DFT results

tetragonal PtCu2Al6 (I4/mmm) (P = 3 GPa) was studied in DFT (LDA), where its unit-cell edge length a equals 4.029 angstrom, its unit-cell parameter c equals 17.14 angstrom, its crystal density equals 5.778 g/cc, its average nearest-neighbor distance equals 2.457 angstrom and its average of the 8 shortest interatomic distances from the Pt site equals 2.510 angstrom.
orthorhombic RuNbO4 (Cmmm) was studied in MACE-MPA-0 (machine-learned potential), where its Voigt–Reuss–Hill shear modulus equals 58.82 GPa, its polycrystalline Young's modulus (Hill) equals 160.9 GPa, its Poisson's ratio (Voigt–Reuss–Hill average) equals 0.368, its polycrystalline longitudinal elastic wave velocity vl equals 6.782 km s⁻¹, its transverse wave speed cT in a polycrystalline solid equals 3.100 km s⁻¹ and its θD^el equals 458.6 K.
Within DFT-PBEsol, rhombohedral Hg6PAs3 (R-3m) is found to have a heat of formation of 0.31 eV/atom.
Within DFT-PBE, orthorhombic ditantalum pentoxide (Pmmn) (-1.5% (100) biaxial strain) is found to have a distance from Ta to its farthest first-shell neighbor of 2.192 angstrom and an out-of-plane strain normal to (100) of 1.166 %.